DFT results

With r2SCAN, we obtain for tetragonal MnPd₆Ti (112) in P4/mmm, tetragonal (terminated by MnPd6Ti over MnPd6Ti) a tensile surface stress averaged over directions of 1.3 N/m.
Calculations on monoclinic Cr₂S₆Ta in C2/m, monoclinic with r2SCAN+rVV10 yield an exfoliation energy of 20.3 meV/Å², an exfoliation energy of 65 meV/atom, an exfoliation energy from a better stacking of 22.3 meV/Å², a layer states at Fermi level of 0.31 per eV per atom and a layer work function of 6.27 eV.
With r2SCAN+rVV10, we obtain for orthorhombic La₆P₄Si (001) in Cmcm, orthorhombic (terminated by a half layer of LaSi over La) a surface energy of 0.97 J/m2.
Calculations on hexagonal MoN (10-11) in P6₃/mmc, hexagonal (terminated by a half layer of Mo over Mo and N) with r2SCAN yield an outer atoms move out from slab middle (Mo) of -0.15 Å.
With r2SCAN+rVV10 with HSE06 band edges, we obtain for the hydrogen interstitial in orthorhombic S₇Sb₂Ta₂ in Imm2, orthorhombic (in the growth that favours it most) (remark: further charges may be stable) a formation energy with Fermi level in mid gap of 0.89 eV.
With HSE06, we obtain for orthorhombic B₂Eu₂GeO₈ (100) in Pbcn, orthorhombic (terminated by O over B, from the bulk band edges) an electron affinity of 4.79 eV.
With HSE06, we obtain for nitrogen-site sulfur paired with interstitial nitrogen in wurtzite AlN in P6₃mc, hexagonal a binding energy (positive if they attract) (Fermi level at mid-gap) of 0.84 eV and a binding energy (positive if they attract) (between neutral defects) of 3.42 eV.
With r2SCAN with HSE06 band edges, we obtain for the scandium vacancy in cubic Ga₅O₁₂Sc₃ in Ia-3d, cubic (in the growth that favours it most) a formation energy with Fermi level in mid gap of 2.00 eV.